* AgGaHg2Se4 in I-42m, Bi_Hg, 1/8 substitution: DFT-PBEsol calculated maximum bandgap in the neighbourhood of the Fermi energy 0.202 eV, calculated energy gap between occupied and unoccupied states 0.000 eV
* C40 TiSi2 in P6222, (0001) surface, 8.7 Å film: WC density of electronic states g(E) within roughly 0.2 eV on either side of the Fermi level 0.503 states/eV per atom
* AlAs3Ga3P in Pc, Hg_Al, 1/4 substitution: DFT-HSE06 substitution energy E_sub 1.84 eV
* Co5P2Sr in Immm: DFT-r2SCAN calculated bandgap 0.00 eV
* y-O7Si2Y2, Nb_Si (site 2 of 2), 1/8 substitution: AM05 (remark: doubtful: it includes the strain energy of another functional's geometry) substitution energy E_sub 3.42 eV
* Pd2Si in P31m, Ge_Pd (4-fold site), 1/18 substitution: DFT-r2SCAN unit cell dimension a 6.572 Å, c lattice constant 3.422 Å, mean dopant-site bond length (CN = 4) 2.599 Å, relative change in mean atomic volume 1.311 %
* GaLaPt2 in P6_3/mmc, (11-20) surface plane, 10.9-Å-thick slab: HISS (remark: doubtful: it includes the strain energy of another functional's geometry) γ_surf 1.26 J m-2
* Ba3CaO9Ru2 in P6_3/mmc: DFT-HSE06 (remark: not the ground state) calculated maximum bandgap in the neighbourhood of the Fermi energy 1.634 eV, calculated energy gap between occupied and unoccupied states 1.634 eV, max. atomic spin moment m_s 1.158 μ_B
* AgHg3BiO6 in R-3c: SCAN+rVV10 directionally averaged hole effective mass (harmonic mean) 1.477 m_0
* CoSi2Zr2 in C2/m, (010) surface plane, 5.8-Å-thick slab: DFT-HSE06 calculated bandgap 0.00 eV
* Fe6NiGaN2 in Fm-3m, neutral Ni vacancy, 40-atom cell: DFT (LDA) density of electronic states g(E) within roughly 0.4 eV on either side of the Fermi level 1.011 states/eV per atom, spin polarization near the Fermi level -14.04 %, total magnetic moment per cell 30.38 μ_B, max. atomic spin moment m_s 1.280 μ_B
* Sr3RuC4 in C2/m, (010) surface, 7.5 Å film: DFT-PBEsol vacuum work function 2.47 eV